Simulation summary

Formula; System; Functional; Remark; Mean bond angle at the anions that join octahedra [degrees]; Largest deviation of a cell angle from 90° [degrees]
perovskite CaTiO₃ with 1 K for Ca and 1 Ta for Ti per 8 formula units; one quasi-random cell, stress-free, space group P1, pseudocubic axes a ≤ b ≤ c; DFT-PBEsol; "not checked against measurements; the perovskite cell's tilts and polarity may come from its cation order"; 155.7; 0.9
Ruddlesden-Popper form of Ba₅Zr₄O₁₃; stress-free, space group C2/c, the ideal Ruddlesden-Popper cell's axes a ≤ b; DFT-PBEsol; "not checked against measurements; its symmetry isn't settled"; 173.4; 0.1